Relaxed structures from a DFT study of an O vacancy near the interface of amorphous La2O3 on amorphous HfO2

They can include metastable forms and reference structures, such as a clean host or a free molecule. Learned potentials proposed many of the starting structures, and made any amorphous part.

A periodic cell (Hf80La72O267, charge +2), relaxed in HSE06:
419
Lattice="11 11 0 -11 11 0 0 0 24.8596" pbc="T T T"
La -9.022 9.169 0.126
La 1.979 9.186 0.091
La 1.181 4.694 0.308
O 4.435 6.159 0.301
Hf -1.346 7.124 0.334
La 1.192 15.668 0.309
O 4.424 17.164 0.297
O -2.713 13.175 0.363
O 8.29 13.189 0.373
Hf -1.313 18.121 0.364
O 0.575 7.398 0.823
La -3.418 10.524 0.898
La 7.594 10.541 0.91
O -10.259 10.848 0.888
O 0.724 10.842 0.893
O 0.592 18.384 0.894
La -6.604 12.936 1.104
La 4.403 12.942 1.1
O -2.15 19.519 1.446
O 0.325 3.016 1.505
La -3.388 4.36 1.47
O -2.131 8.509 1.476
O 0.324 14.006 1.507
La -3.399 15.357 1.463
O -5.09 8.595 1.566
O 5.917 8.593 1.567
O -1.461 5.617 1.691
O -1.478 16.614 1.709
O 2.882 8.57 2.045
O -8.102 8.565 2.081
O -4.96 11.592 2.276
O 6.029 11.606 2.275
O -7.175 14.755 2.402
O 3.781 14.762 2.385
La 4.021 5.968 2.838
La 4.039 16.963 2.821
La 0.788 0.792 2.987
O -4.613 5.723 3.046
La 0.793 11.764 2.992
O -4.611 16.719 3.047
O -7.723 11.822 3.144
La 0.756 7.944 3.246
La -6.427 9.778 3.237
La 4.574 9.761 3.204
O 3.272 11.797 3.201
La -3.288 7.702 3.445
La -3.279 18.706 3.405
La 0.837 18.958 3.369
O -2.845 3.493 3.545
O -1.469 11.17 3.473
O 9.527 11.202 3.457
O -2.835 14.484 3.537
O 1.576 5.863 3.621
La -0.355 4.268 3.674
La -0.354 15.245 3.675
O 1.601 16.852 3.743
La -3.403 12.255 4.001
La 7.59 12.258 4.013
O 1.018 2.588 4.547
O -1.245 7.813 4.502
O -4.411 9.366 4.524
O 6.618 9.389 4.496
O 1.094 9.947 4.464
O -9.898 10.03 4.508
O 1.028 13.568 4.536
La -7.506 13.747 4.547
La 3.504 13.753 4.543
O -1.246 18.857 4.456
O 4.266 4.948 5.029
O -7.153 8.248 5.048
O 3.915 8.197 4.984
O 4.285 15.954 5.008
La -4.407 4.547 5.225
La -4.412 15.547 5.201
O -5.192 13.29 5.28
O 5.815 13.292 5.297
La -1.123 10.043 5.662
La 9.889 10.082 5.681
O -3.685 6.662 5.816
O -3.658 17.655 5.792
O -0.899 4.37 5.855
O -0.914 15.353 5.856
La 2.679 10.492 6.165
O -2.571 11.827 6.175
O 8.462 11.883 6.198
La -8.363 10.457 6.264
La 2.627 17.36 6.313
La 2.648 6.437 6.355
La -5.324 8.255 6.546
La 5.724 8.276 6.481
O 0.701 18.611 6.505
La -1.376 17.537 6.584
La -1.419 6.51 6.685
O 0.657 7.499 6.677
O 2.874 12.935 6.75
O -8.157 12.923 6.76
La 0.529 2.675 6.907
La 0.55 13.624 6.902
O -5.945 10.476 7.147
O 5.097 10.486 7.1
O 0.591 10.876 7.115
O -10.452 10.847 7.241
La -4.433 12.235 7.389
La 6.586 12.226 7.414
O -1.897 19.797 7.621
O 1.749 4.523 7.662
O -1.845 8.769 7.712
O 1.702 15.531 7.66
O 3.026 8.798 7.757
O 4.323 5.857 7.905
O -7.963 8.726 7.892
O 4.323 16.84 7.886
O -4.535 14.499 8.051
O 6.45 14.492 8.057
La -7.05 14.507 8.258
La 3.921 14.495 8.291
La 0.658 8.931 8.51
La 0.658 19.775 8.529
O -1.386 5.612 8.933
O -1.371 16.993 8.895
O -5.102 8.201 9.115
O 5.889 8.151 9.068
La 4.346 10.002 9.322
O 0.516 13.355 9.325
O 0.359 2.457 9.396
La -6.682 10.012 9.382
O 7.46 11.162 9.541
O -3.577 11.319 9.524
La 8.058 8.866 9.604
O -6.601 12.388 9.609
O 4.523 12.369 9.608
La -3.249 15.804 9.569
La -3.268 4.569 9.663
La -2.977 9.063 9.686
La 0.737 5.038 9.842
La 0.582 15.91 9.898
La 3.989 17.679 9.941
La 4.091 6.676 9.977
O 1.794 7.156 9.995
O -8.972 10.385 10.042
O 2.114 10.364 10.018
O 1.713 18.087 10.023
La 9.777 11.834 10.077
La -1.27 12.034 10.209
O 2.931 4.061 10.362
O -0.747 9.673 10.371
O 2.889 15.024 10.363
O -0.769 20.485 10.381
O -1.803 14.43 10.585
La -8.886 12.486 10.715
La 2.151 12.456 10.745
O -2.481 2.677 10.834
O 5.861 15.032 11.217
O -5.062 15.125 11.153
La 6.194 12.726 11.283
La -4.888 12.823 11.293
O -7.097 8.611 11.557
O 3.969 8.629 11.559
O -3.221 17.116 11.649
La 1.351 8.861 11.735
O -3.001 5.751 11.823
La 1.349 19.836 11.757
O -2.658 12.194 12.133
O -0.146 1.219 12.178
O 0.094 12.348 12.218
O 4.483 5.946 12.331
O -0.187 7.139 12.329
O -3.335 9.527 12.312
O 7.87 9.878 12.324
O 4.476 16.921 12.3
O 0.905 4.64 12.378
O -7.19 12.707 12.375
O 3.892 12.656 12.402
O 0.954 15.647 12.403
O -0.201 18.101 12.362
La 3.194 3.997 12.731
La 3.218 14.97 12.712
Hf -4.58 16.213 12.834
La -1.3 3.227 12.896
Hf -4.579 5.109 12.864
La -1.362 14.219 12.893
La -2.269 18.746 12.995
La -2.311 7.655 13.083
O 2.035 10.721 13.227
O -9.021 10.785 13.208
Hf -6.738 7.703 13.307
Hf 4.254 7.744 13.319
O -3.78 14.346 13.35
O 7.301 14.274 13.386
O 2.249 7.47 13.528
O 2.254 18.445 13.539
O -4.731 7.188 13.646
Hf -2.973 10.973 13.613
O -4.993 11.795 13.573
O 6.167 11.799 13.629
O 6.27 7.304 13.657
Hf 0.734 6.181 13.779
Hf 0.757 17.136 13.798
Hf 7.979 10.792 14.03
Hf -7.161 11.399 13.987
Hf 3.839 11.386 14.011
Hf 0.32 0.515 14.131
O -1.148 9.886 14.116
Hf 0.396 11.559 14.136
O -1.053 20.781 14.24
O -6.63 9.457 14.394
O 4.431 9.476 14.422
O 9.355 12.347 14.386
O -5.785 15.405 14.448
O 1.089 2.313 14.537
O -1.422 12.506 14.549
O 5.247 15.351 14.474
O 1.343 13.239 14.645
O -0.445 4.601 14.691
O -0.402 15.536 14.714
O -3.119 16.833 14.727
O 2.375 5.02 14.836
O -3.115 5.83 14.861
Hf -4.72 13.483 14.93
O 2.396 16.003 14.864
O -0.689 7.256 15.001
Hf 6.332 13.477 14.986
O -0.725 18.175 14.995
O -6.825 13.014 15.056
O 4.251 12.96 15.111
O 7.633 9.124 15.327
O -6.529 7.057 15.442
O -3.355 8.979 15.43
O 4.467 7.069 15.455
Hf -4.445 7.137 15.739
Hf 6.566 7.129 15.718
O -3.528 11.799 15.654
Hf 1.097 3.723 15.931
O -8.309 10.899 15.887
O 2.718 10.862 15.913
O 7.424 11.818 15.866
Hf 1.133 14.688 15.958
O -2.906 3.297 16.121
Hf 4.112 4.894 16.095
Hf -1.285 8.947 16.061
O -2.929 14.365 16.051
Hf 4.13 15.884 16.114
Hf -1.64 16.425 16.089
Hf -1.301 19.819 16.106
O -0.029 0.157 16.225
Hf -1.605 5.476 16.157
O -0.019 11.002 16.188
Hf -7.068 9.118 16.392
Hf 3.952 9.112 16.417
O -5.898 11.026 16.458
O 5.101 10.984 16.547
Hf -1.721 12.446 16.667
O 2.882 3.421 16.816
Hf 9.272 12.454 16.811
O -5.552 14.043 16.849
O 0.415 5.658 16.861
O 5.458 14.054 16.895
O 2.917 14.425 16.86
O 0.358 16.67 16.883
O -2.45 18.226 16.917
O -2.294 7.219 17.046
Hf -4.183 10.271 17.02
O -0.319 2.942 17.164
O -5.073 5.589 17.197
O 2.232 8.374 17.188
O -5.261 8.47 17.189
O 5.79 8.457 17.187
Hf 6.804 10.27 17.153
Hf -7.225 12.539 17.166
Hf 3.779 12.53 17.191
O -0.312 13.895 17.158
O -5.073 16.587 17.169
O 2.222 19.395 17.168
O -2.184 10.446 17.416
O 8.825 10.382 17.438
Hf -9.564 10.386 17.542
O 3.345 6.031 17.615
Hf 1.448 10.341 17.565
O 3.339 17.04 17.612
O -0.157 8.95 17.74
O -0.141 19.929 17.717
Hf -3.893 14.676 17.853
Hf 7.105 14.693 17.897
O 1.856 12.375 18.044
O -2.26 15.936 18.017
O -2.246 4.911 18.053
O -9.133 12.392 18.058
O -7.524 10.338 18.244
O -3.104 12.837 18.186
Hf 1.432 6.591 18.297
O 3.477 10.296 18.293
O 7.867 12.819 18.28
Hf 1.422 17.582 18.286
O -0.897 1.044 18.99
O 1.428 4.513 19
Hf 4.824 6.243 18.96
Hf -6.183 6.255 18.964
O -4.763 10.312 18.969
O 1.423 15.506 18.994
O 6.249 10.299 19.059
O -0.897 12.054 19.101
O -6.37 12.693 19.129
Hf 0.59 2.643 19.155
Hf -2.119 6.537 19.203
O -2.533 8.515 19.228
O 4.625 12.674 19.157
Hf 0.572 13.625 19.161
O -2.527 19.464 19.232
Hf -1.155 10.014 19.325
Hf 9.846 9.993 19.325
Hf -2.117 17.478 19.262
O -4.167 6.526 19.611
O -0.142 6.949 19.639
O -10.096 10.314 19.567
O 0.917 10.317 19.578
O -0.148 17.941 19.639
O -4.167 17.494 19.652
O 4.449 4.549 19.825
O 4.455 15.551 19.828
Hf -6.535 10.797 19.932
O -3.965 14.433 19.856
O 7.036 14.449 19.896
Hf 4.454 10.777 19.976
O 2.726 6.632 20.071
O -6.225 7.938 20.087
O 4.779 7.931 20.081
Hf -4.327 8.629 20.146
O 2.72 17.63 20.07
Hf 6.68 8.587 20.192
O -1.044 3.251 20.322
Hf -2.562 12.861 20.347
O -1.061 14.3 20.305
Hf 8.431 12.854 20.38
O 1.726 2.619 20.836
Hf 2.436 4.676 20.827
O -2.513 10.758 20.786
O 8.53 10.761 20.795
O 1.713 13.61 20.842
Hf -5.735 13.846 20.789
Hf 5.264 13.845 20.798
Hf 2.435 15.672 20.818
O -7.849 9.647 21.14
O -0.663 9.107 21.244
O 3.144 9.637 21.163
O -0.65 20.09 21.249
O -1.938 5.856 21.28
O -1.933 16.852 21.291
O 5.726 9.924 21.432
O -5.266 9.963 21.394
O 0.643 5.201 21.499
Hf -9.771 9.941 21.475
Hf 1.216 9.937 21.482
O 0.646 16.2 21.504
O -6.874 12.059 21.643
O -4.285 12.688 21.631
O 6.714 12.679 21.645
O 4.127 12.046 21.671
Hf -7.385 7.646 21.848
O -3.439 7.943 21.792
O 7.592 7.932 21.823
Hf -0.181 7.013 21.935
Hf 3.614 7.644 21.853
O -7.265 14.501 22.028
O 3.727 14.495 22.024
Hf -0.16 18.015 21.957
Hf -0.887 4.032 22.278
Hf -0.88 15.02 22.273
O -4.882 15.235 22.312
O 6.112 15.236 22.322
O -1.912 2.195 22.431
O 1.537 8.112 22.427
O -1.905 13.185 22.403
O 1.548 19.119 22.432
Hf -3.645 5.945 22.504
Hf -2.431 9.562 22.532
Hf -3.645 16.93 22.521
O 3.001 5.841 22.578
Hf 8.6 9.557 22.557
O 3.001 16.837 22.572
O -5.617 6.685 22.697
O 5.389 6.688 22.695
O -9.906 11.441 22.679
O 1.101 11.428 22.702
Hf -8.515 13.016 22.816
Hf 2.486 13.007 22.823
Hf -6.003 10.715 23.117
Hf 5.009 10.708 23.144
O 0.642 3.121 23.372
O -2.605 4.398 23.417
O -1.305 8.068 23.36
O 0.642 14.112 23.377
O -2.595 15.383 23.415
O -1.265 19.082 23.39
Hf -3.735 13.56 23.494
Hf 7.265 13.572 23.508
Hf 4.508 4.761 23.628
O -6.892 8.824 23.646
Hf 4.507 15.767 23.621
O -0.389 5.736 23.653
O 4.115 8.817 23.657
O -0.379 16.74 23.666
O -4.305 9.433 23.825
O 6.711 9.435 23.841
O -1.921 10.719 23.976
O 9.087 10.734 23.985
O -7.622 11.593 24.117
O 3.382 11.583 24.142
O -4.932 11.975 24.198
O 6.072 11.983 24.215
O 3.073 3.4 24.382
O 3.076 14.389 24.377
O -3.577 6.629 24.451
O -3.576 17.611 24.458
La -0.512 1.431 24.588
Hf -5.315 7.747 24.649
La -0.523 12.417 24.585
Hf 5.693 7.739 24.653
O -5.133 14.622 24.771
O 5.861 14.63 24.787

A periodic cell (Hf80La72O267, charge +1, net moment 1 μB), relaxed in HSE06:
419
Lattice="11 11 0 -11 11 0 0 0 24.8596" pbc="T T T"
La -9.034 9.229 0.07
La 1.974 9.189 0.107
La 1.206 4.706 0.278
O 4.411 6.164 0.302
Hf -1.306 7.148 0.336
O 4.459 17.179 0.294
Hf -1.387 18.128 0.324
O -2.734 13.169 0.369
O 8.284 13.222 0.359
La 1.111 15.757 0.465
O 0.504 18.527 0.823
O 0.603 7.381 0.872
La -3.438 10.584 0.853
O 0.734 10.844 0.898
O -10.257 10.905 0.859
La 7.627 10.517 0.958
La -6.614 12.948 1.092
La 4.487 12.924 1.131
La -3.428 4.408 1.415
O -2.126 8.58 1.394
O 0.312 3.062 1.481
O -5.076 8.641 1.517
La -3.403 15.333 1.471
O -2.202 19.481 1.485
O 5.892 8.577 1.591
O 0.291 13.935 1.551
O -1.439 16.56 1.622
O -1.522 5.684 1.716
O -8.119 8.555 2.027
O 2.889 8.627 2.067
O -4.981 11.622 2.26
O 6.096 11.57 2.346
O -7.201 14.755 2.395
O 4.345 14.692 2.538
La 4.03 16.959 2.738
La 4.055 5.946 2.865
O 1.552 16.599 2.868
O -4.583 5.849 2.98
La -10.223 11.76 2.971
La 0.863 11.762 3.002
O -4.602 16.69 3.06
La -6.417 9.775 3.164
O -7.741 11.785 3.152
O 3.341 11.852 3.189
La 0.817 18.848 3.216
La -3.209 7.773 3.347
La 4.592 9.751 3.26
La 0.871 7.954 3.354
O 9.461 11.201 3.369
O -2.882 3.539 3.499
O -1.39 11.23 3.537
O -2.829 14.446 3.543
La -3.296 18.658 3.462
La -0.4 15.135 3.628
La -0.344 4.273 3.65
O 1.606 5.835 3.716
La -3.405 12.184 4.026
La 7.62 12.325 4.052
O -1.21 7.869 4.446
O -1.192 18.745 4.422
O 1.078 20.916 4.378
O 1.007 2.561 4.5
O -4.307 9.473 4.461
O 1.179 9.988 4.51
O 1.113 13.589 4.532
La -7.499 13.719 4.538
O 6.597 9.304 4.561
La 3.558 13.758 4.592
La -4.456 4.661 5.014
O 4.295 4.906 5.04
O 3.876 8.127 4.986
O -7.031 8.309 5.002
O 4.163 16.093 4.985
O -5.188 13.243 5.272
La -4.398 15.482 5.271
O 5.876 13.429 5.506
La 9.913 10.006 5.614
O -3.645 6.669 5.738
La -1.071 10.068 5.7
O -0.914 4.349 5.825
O -3.628 17.601 5.833
O -0.831 15.317 5.856
La -8.296 10.385 6.135
O -2.549 11.842 6.211
O 8.547 11.839 6.172
La 2.612 6.342 6.343
La 2.69 10.417 6.276
La -5.156 8.376 6.448
O 0.686 7.58 6.54
O 0.803 18.463 6.498
La -1.387 6.524 6.604
La 5.677 8.152 6.551
La 2.835 17.422 6.566
La -1.312 17.479 6.601
O -8.15 12.879 6.706
O 2.9 12.86 6.75
La 0.531 2.581 6.868
La 0.599 13.625 6.906
O 5.115 10.381 7.147
O -5.906 10.487 7.105
O -10.358 10.736 7.071
O 0.615 10.812 7.204
La -4.409 12.253 7.426
La 6.664 12.093 7.45
O 1.698 4.457 7.637
O -1.913 8.775 7.635
O -1.747 19.748 7.608
O 1.814 15.494 7.686
O -7.876 8.638 7.774
O 3.075 8.631 7.844
O 4.29 5.781 7.907
O -4.513 14.542 7.949
O 4.534 16.602 8.04
La -7.107 14.456 8.257
La 3.951 14.35 8.36
La 0.662 8.784 8.549
La 0.701 19.814 8.475
O 6.555 13.976 8.818
O -1.379 5.902 8.878
O -1.336 16.932 8.915
O 5.971 8.046 9.097
O -5.059 8.142 9.075
O 0.495 2.249 9.277
La -6.612 9.943 9.33
O 0.508 13.361 9.322
La 4.371 9.865 9.399
O 7.502 11.065 9.496
O -3.56 11.249 9.524
La 8.147 8.854 9.62
O 4.346 12.211 9.63
O -6.512 12.348 9.56
La -3.269 15.807 9.556
La -3.221 4.777 9.718
La -2.934 8.959 9.67
La 0.541 4.838 9.91
La 0.656 15.909 9.891
La 3.945 6.568 9.982
O 1.685 7.04 10.031
O 2.099 10.235 10.025
O -8.852 10.275 9.96
La 4.114 17.572 10.048
O 1.822 18.033 9.969
La -1.292 11.995 10.185
La 9.72 11.955 10.23
O -0.688 20.637 10.304
O 2.865 3.981 10.369
O -0.754 9.608 10.372
O 2.922 14.957 10.403
O -1.954 14.304 10.542
O -1.617 3.512 10.676
La -8.829 12.392 10.673
La 2.114 12.353 10.737
La 6.071 12.854 11.129
O -5.109 15.108 11.108
La -4.853 12.797 11.281
O 5.873 15.13 11.28
O 3.929 8.539 11.562
O -7.026 8.565 11.555
La 1.378 19.815 11.707
O -3.181 5.993 11.773
La 1.318 8.808 11.764
O -3.122 16.913 11.769
O -2.645 12.182 12.143
O 8.297 12.272 12.085
O 0.12 1.29 12.225
O 0.066 12.353 12.218
O 4.406 5.878 12.344
O -3.349 9.551 12.344
O -0.197 18.148 12.344
O 0.931 4.646 12.439
O -0.225 7.112 12.393
O 7.803 9.562 12.389
O -7.121 12.673 12.353
O 3.819 12.674 12.381
O 0.932 15.675 12.394
O 4.435 16.912 12.396
La 3.135 3.914 12.769
La 3.16 14.93 12.765
Hf -4.642 16.14 12.803
La -1.309 3.191 12.937
Hf -4.602 5.165 12.929
La -1.396 14.243 12.853
La -2.332 7.699 13.117
La -2.324 18.632 13.132
O -8.881 10.724 13.161
O 2.015 10.719 13.2
Hf -6.753 7.719 13.338
Hf 4.234 7.686 13.333
O -3.798 14.324 13.351
O 7.276 14.353 13.459
O 2.244 18.488 13.549
O 2.23 7.466 13.578
Hf -2.96 10.987 13.634
Hf 7.941 11.095 13.587
O -4.963 11.789 13.599
O 5.999 11.798 13.561
O -4.759 7.221 13.724
O 6.239 7.183 13.672
Hf 0.733 6.16 13.818
Hf 0.74 17.185 13.796
Hf -7.069 11.385 13.979
Hf 3.839 11.375 13.982
Hf 0.555 0.569 14.139
O -1.134 9.896 14.128
Hf 0.39 11.582 14.12
O 4.402 9.443 14.408
O -6.563 9.451 14.428
O -5.768 15.393 14.482
O 5.187 15.358 14.502
O 1.277 2.315 14.626
O 9.587 12.25 14.553
O -1.415 12.542 14.561
O 1.353 13.264 14.608
O -0.427 4.58 14.746
O -0.415 15.575 14.708
O 2.382 5.013 14.887
O -3.125 5.838 14.872
O 2.371 16.041 14.881
O -3.073 16.859 14.886
O -6.814 13.019 15.049
Hf -4.717 13.483 14.957
Hf 6.246 13.484 14.968
O -0.644 18.308 14.989
O -0.696 7.255 15.054
O 4.189 12.955 15.101
O -6.55 7.073 15.5
O 4.456 7.056 15.476
O 7.717 8.918 15.497
O -3.348 8.996 15.451
Hf 6.546 7.103 15.749
O -3.508 11.807 15.676
O 7.41 11.781 15.674
Hf -4.446 7.156 15.78
O -8.28 10.912 15.873
O 2.709 10.852 15.906
Hf 1.128 14.698 15.935
O 0.086 21.518 15.923
Hf 1.111 3.745 16.018
O -2.955 3.263 16.105
Hf 4.12 4.879 16.118
Hf -1.281 8.973 16.074
O -2.931 14.366 16.089
Hf 4.094 15.916 16.133
Hf -1.599 5.521 16.156
O -0.025 11.015 16.193
Hf -1.626 16.325 16.201
Hf -1.246 19.812 16.193
Hf -7.051 9.114 16.4
Hf 3.95 9.11 16.411
O -5.885 11.039 16.467
O 5.113 10.975 16.52
Hf -1.716 12.458 16.692
Hf 9.145 12.508 16.703
O 2.901 3.42 16.87
O 0.409 5.657 16.898
O -5.561 14.028 16.86
O 5.432 14.041 16.884
O 2.898 14.435 16.86
O 0.375 16.656 16.897
Hf -4.175 10.292 17.041
O -0.343 2.853 17.131
O -2.319 7.238 17.068
Hf 6.841 10.238 17.05
Hf -7.264 12.514 17.146
O -0.332 13.947 17.147
O -2.22 18.111 17.115
O -5.091 5.587 17.224
O 2.237 8.376 17.221
O 5.761 8.441 17.209
O -5.249 8.486 17.216
Hf 3.768 12.523 17.182
O -5.075 16.572 17.205
O 2.225 19.371 17.168
O -2.177 10.443 17.433
O 8.869 10.476 17.403
Hf -9.568 10.284 17.536
O 3.339 6.025 17.63
Hf 1.448 10.358 17.564
O -0.148 8.954 17.75
O 3.322 17.042 17.655
Hf -3.922 14.653 17.893
Hf 7.069 14.701 17.89
O -0.152 19.879 17.878
O -2.266 4.913 18.027
O -9.214 12.347 17.967
O 1.84 12.392 18.027
O -2.264 15.839 18.12
O -7.533 10.316 18.233
O -3.134 12.811 18.203
O 7.81 12.817 18.228
Hf 1.441 6.62 18.307
O 3.473 10.336 18.28
Hf 1.399 17.576 18.321
O 1.408 4.477 18.991
Hf -6.198 6.249 18.992
Hf 4.823 6.244 18.97
O -4.764 10.322 18.985
O 6.247 10.301 18.992
O 1.413 15.518 19.024
O -0.946 1.073 19.092
O -0.902 12.071 19.058
O -6.417 12.683 19.13
Hf 0.561 2.602 19.165
Hf -2.124 6.537 19.202
O 8.452 8.515 19.213
O 4.616 12.693 19.151
Hf 0.576 13.64 19.175
Hf -2.12 17.51 19.214
O -2.527 8.518 19.25
Hf -1.15 10.028 19.326
Hf 9.822 10.034 19.361
O -4.169 6.52 19.642
O -0.147 6.95 19.64
O 0.917 10.35 19.581
O -10.102 10.379 19.572
O -4.167 17.512 19.631
O -0.155 17.912 19.691
O 4.448 4.545 19.831
Hf -6.552 10.785 19.926
O -3.984 14.409 19.887
O 7.015 14.444 19.88
O 4.428 15.549 19.858
Hf 4.473 10.8 19.955
O 2.707 6.625 20.071
O 4.77 7.924 20.098
O -6.234 7.951 20.073
O 2.713 17.637 20.093
Hf -4.331 8.629 20.153
Hf 6.67 8.611 20.161
O -1.067 3.297 20.305
O -1.046 14.276 20.339
Hf -2.565 12.864 20.363
Hf 8.419 12.87 20.368
O 1.711 2.59 20.826
Hf 2.421 4.663 20.808
O -2.494 10.777 20.791
O 8.477 10.772 20.815
O 1.716 13.615 20.85
Hf -5.758 13.827 20.794
Hf 5.238 13.848 20.816
Hf 2.42 15.676 20.852
O -7.87 9.646 21.122
O 3.155 9.646 21.148
O -0.646 9.117 21.236
O -0.669 20.117 21.247
O -1.936 5.872 21.28
O -1.945 16.845 21.313
O -5.286 9.958 21.387
O 5.739 9.954 21.416
O 0.641 5.206 21.496
Hf -9.791 9.951 21.466
Hf 1.235 9.955 21.482
O 0.638 16.2 21.534
O -6.892 12.053 21.639
O -4.308 12.672 21.649
O 6.698 12.689 21.648
O 4.125 12.059 21.666
Hf -7.399 7.658 21.842
O 7.561 7.939 21.801
O -3.431 7.96 21.798
Hf -0.174 7.026 21.926
Hf 3.61 7.647 21.857
O -7.285 14.497 22.022
Hf -0.19 18.017 21.953
O 3.705 14.492 22.071
Hf -0.898 4.046 22.261
Hf -0.884 15.032 22.307
O -4.891 15.233 22.314
O 6.086 15.255 22.296
O -1.914 2.2 22.407
O 1.544 8.122 22.422
O -1.933 13.204 22.417
O 1.529 19.132 22.432
Hf -3.663 5.95 22.478
Hf -2.404 9.57 22.528
Hf -3.65 16.938 22.515
O 2.99 5.837 22.573
Hf 8.542 9.574 22.563
O 3.001 16.854 22.579
O -5.624 6.715 22.676
O 5.375 6.684 22.706
O -9.912 11.433 22.695
O 1.106 11.431 22.716
Hf -8.53 13.011 22.816
Hf 2.461 13.034 22.88
Hf -6 10.731 23.105
Hf 5.002 10.726 23.135
O 0.64 3.129 23.351
O -2.62 4.404 23.391
O -1.266 8.095 23.36
O 0.635 14.106 23.398
O -2.612 15.396 23.445
O -1.33 19.077 23.36
Hf -3.745 13.576 23.491
Hf 7.256 13.574 23.495
Hf 4.502 4.772 23.62
O -6.892 8.846 23.633
Hf 4.48 15.768 23.636
O -0.391 5.75 23.654
O 4.11 8.83 23.651
O -0.394 16.759 23.678
O 6.703 9.432 23.85
O -4.299 9.465 23.796
O -1.919 10.747 23.956
O 9.084 10.729 23.999
O -7.627 11.592 24.115
O 3.387 11.607 24.141
O -4.952 11.997 24.204
O 6.082 11.972 24.228
O 3.069 3.395 24.373
O -3.576 6.641 24.42
O 3.065 14.443 24.471
O -3.592 17.626 24.46
La -0.539 1.463 24.579
Hf -5.299 7.771 24.61
La -0.518 12.427 24.611
Hf 5.676 7.749 24.665
O 5.869 14.628 24.737
O -5.147 14.637 24.781
